First-principles data

Calculations on Cd substituting for Sn in Cu2SnBi (P-6m2) (1 in 8) with AM05 (remark: doubtful: it includes the strain energy of another functional's geometry) yield a substitution energy of 0.38 eV.

With DFT-PBEsol, we obtain for ordered Sn0.25Si0.75 (P3m1, No. 156) a mean atomic volume of 23.3 Å3/atom.